Calculated properties

tetragonal Al1 Ba2 O1 Sr1 (P4/mmm) / r2SCAN+rVV10 / V_zz(Ba) -10.0 ×10²¹ V/m² / Ba quadrupolar asymmetry parameter η_Q 0.34 / size of the Ba NMR quadrupolar coupling C_Q 57.3 MHz / Ba NQR frequency ν_NQR (highest line) 29.2 MHz / V_zz(Sr) -13.1 ×10²¹ V/m² / Sr quadrupolar asymmetry parameter η_Q 0.00